Calculated properties

PBEsol gives Fe4 cluster on Ti(0001) (minimum-energy piled-up or vertical arrangement) (remark: includes a change of the slab's own moment; the program warned about an electronic state; the slab's magnetism may be an artefact; its magnetic state differs between methods) a shortest intracluster Fe–Fe distance of 2.25 angstrom, a shortest bond length to surface Ti of 2.24 angstrom, a cluster net spin magnetic moment from Hirshfeld analysis of 6.7 Bohr magnetons and an adhesion energy from a single-point free-cluster reference at the supported geometry (positive if bound) of 9.96 eV.